DFT results

1. a-InGaZnO4, O atom (neighbours Ga at 1.86 Å (which has 4 O), Zn at 1.99 Å (4 O), In at 2.14 Å (6 O); 2.71 Å from the defect) at an O vacancy (charge 0; the missing O was bonded to 3 In and 1 Zn; nearest metals In at 1.5 Å, In at 2.0 Å, In at 2.4 Å, Zn at 2.5 Å and Zn at 3.1 Å): r²SCAN ΔSCF (remark: not checked against measurements; a learned potential made the glass) XPS chemical shift ΔE_b of the O 1s level relative to its mean in the defect-free film 0.11 eV